w-aluminium nitride, C_N center, charge 0, spin 1/2, about Cs symmetry, nucleus: Al with 4 N at 1.89 to 1.92 Å, 4.79 Å from the atom with the most spin
functional: DD-PBE0 on HSE06 geometries
aluminum-27 nuclear quadrupole coupling eQV_zz/h: 3.02 MHz
net spin within the atom's Voronoi cell: 0.005 electrons

diamond cubic elemental silicon [Fd-3m], I_Si center, +1 charge state, 1 × 10²⁰ defects per cm³, excluding phonon scattering by free carriers
functional: PBEsol (partly with r2SCAN force constants) + T-matrix and Boltzmann transport
remark: the same calculation in r2SCAN missed its lab check on dopants that give free carriers; rough, as its electronic state depends on the k-points
average inverse phonon lifetime due to defects at 1 THz: 1.4 ns⁻¹
average inverse phonon lifetime due to defects at 1.5 THz: 24 ns⁻¹
average inverse phonon lifetime due to defects at 2 THz: 560 ns⁻¹
average inverse phonon lifetime due to defects at 3 THz: 130 ns⁻¹
average inverse phonon lifetime due to defects at 4 THz: 150 ns⁻¹
average inverse phonon lifetime due to defects at 6 THz: 120 ns⁻¹

gaseous SiMe2(nPr)⁺, singlet, cation of: dimethyl(propyl)silicon
functional: ωB97X-D3(BJ)
net Hirshfeld charge on the Si atom: 0.63 e
Hirshfeld partial charge on each Me ligand: 0.07 e
Hirshfeld charge on the propyl ligand: 0.23 e

dissociative attachment process e + SnF2(NH2) → F + SnF(NH2)⁻ in the gas phase
functional: r2SCAN-D4//ωB97X-D3(BJ)
remark: not checked against measurements
minimum energy thermochemically required for the reaction at 0 K: 2.52 eV

Sc-doped wurtzite GaN with Sc on 50% of cation sites, (0001) film, -3% biaxial strain, Ga24Sc24N48 SQS cell, homogeneous polarization switching via the h-BN-like structure
functional: r2SCAN
remark: the same calculation in r2SCAN+rVV10 missed its lab check; real films switch at far lower fields
theoretical intrinsic coercivity from the steepest slope of the polarization-reversal path, forward: 27.7 MV/cm
backward intrinsic coercive field (maximum-slope estimate from the switching path): 27.1 MV/cm

Ge–H oxidation reaction between the germanium model cluster GeH(GeH3)(OH)-H and H2O2 in water, etchant conc. 1 M, single-step oxidation, 3 added explicit H₂O
functional: ωB97M-V/C-PCM//B3LYP-D4
remark: this method missed its lab check; probably too high, as this functional overestimates saddles with a long O-O bond
transition-state free energy at 25 °C referenced to infinitely separated reactants (Ge–O and H–O bonds formed, Ge–H and O–O bonds broken, 4 H transferred): 164.4 kJ mol⁻¹

gas-phase reaction InCl2(NHEt) → InCl2 + NHEt
functional: PBE0-D3(BJ)
remark: not checked against measurements
bond dissociation enthalpy at 298 K: 243.7 kJ mol⁻¹
ΔrS(298 K, 1 bar): 172 J/(mol K)

tellurium-I, I_Te center, under the most favourable growth conditions for the dopant, Δμ_I = -1.06 eV and Δμ_Te = 0 eV relative to the elemental phases
functional: r2SCAN+rVV10 with HSE06 band edges
remark: an unsure finite-size correction; not checked against measurements
defect formation energy of the +1 charge state for E_F at the valence band edge: 1.09 eV
defect formation energy of the -1 charge state for E_F at the valence band edge: 2.60 eV
formation energy with the Fermi level at midgap: 1.40 eV

α-quartz silicon(IV) oxide [P3221], Ge_Si-Vac_O complex, charge -1, spin 1/2, about C1 symmetry, nucleus: Si with 4 O at 1.57 to 1.63 Å, 3.27 Å from the atom with the most spin
functional: DD-PBE0 on HSE06 geometries
remark: a lower, rearranged state exists; the isotropic part lacks core polarization
isotropic HFCC of ²⁹Si: -29.8 MHz
anisotropic ²⁹Si hyperfine constant b (A∥ = a + 2b): -2.44 MHz

wurtzite-type Al0.75Sc0.25N containing Ti at 18.8% of cation sites and charge-balancing cation vacancies at 6.25% of cation sites, fully relaxed, single Al24Sc12Ti9N48 SQS
functional: r2SCAN+rVV10
stiffened longitudinal acoustic velocity along c: 7.61 km s⁻¹

antipolar Pbca-Hf0.5Zr0.5O2 with 3.12% of the host cations replaced by scandium and 3.12% by tantalum, fully relaxed, single Hf15Zr15ScTaO64 SQS
functional: r2SCAN+rVV10
cell volume normalized per cation site: 33.14 Å³

bare RuAl(110), surface Ru atom (bonded to 6 Al and 4 Ru, and to C of the adsorbate; 0.1 Å above the adsorbate-free surface's top heavy atom; one of 2 alike) beside intact adsorbed CF, coverage 1.00 per nm²
functional: RPBE ΔSCF on r2SCAN+rVV10 geometries
remark: its lab check passed, but had no case like this; its calibration, in a metal, may not carry over; at best metastable, as a reacted form is lower
binding energy E_b of the ruthenium 3d5/2 level with respect to the Fermi energy after calibration to one experimental line: 279.13 eV